Simulation summary

| Crystal | Space group | System | Theory | Result |
|---|---|---|---|---|
| (11-20) Hf2CN4 surface | P-3m1 | 8.8 Å slab | HISS+SOC | calculated band gap 3.5 eV |
| Ti6PdIn | Pm-3 | neutral Pd vacancy, 32-atom cell | r2SCAN+SOC | density of states within about 0.4 eV of the Fermi level 1.231 states/eV per atom |